Calculated properties

DFT-PBE predicts that Zr4CuAuSe8 in F-43m (remark: doubtful: it includes the strain energy of another functional's geometry) has an energy of formation of -1.06 eV/atom. DFT (LDA) gives a sheet of HfSnSe4 in C2/m (1 layer) (remark: doubtful: it includes the strain energy of another functional's geometry) an energy of formation of -0.71 eV/atom. rVV10 gives Sc2Ge2Se2S3 in P3m1 an energy of formation of -1.16 eV/atom. DFT-PBEsol gives Cd2Hg3Se2Te3 in No. 44 an energy of formation of -0.26 eV/atom. DFT-PBE predicts that Mg2HgZn2Te5 in No. 160 has an energy of formation of -0.55 eV/atom. PET-OMAD-S (machine-learned potential) gives NbP in No. 109 an energy of formation of -1.10 eV/atom. MACE-MPA-0 (machine-learned potential) gives LaCo4Ni in No. 65 an energy of formation of -0.06 eV/atom. DFT-PBE gives Pb5S4Se in No. 12 an energy of formation of -0.55 eV/atom. WC gives Na8TiSn3O12 in No. 5 (remark: doubtful: it includes the strain energy of another functional's geometry) an energy of formation of -1.96 eV/atom. DFT-r2SCAN gives AlIn3Ga2Te4S4 in No. 6 (remark: doubtful: it includes the strain energy of another functional's geometry) an energy of formation of -0.48 eV/atom. DFT-PBEsol gives MgZn2Te3 in P3m1 an energy of formation of -0.52 eV/atom. MS2 gives In4AsPSb2 in No. 6 (remark: doubtful: it includes the strain energy of another functional's geometry) an energy of formation of -0.13 eV/atom.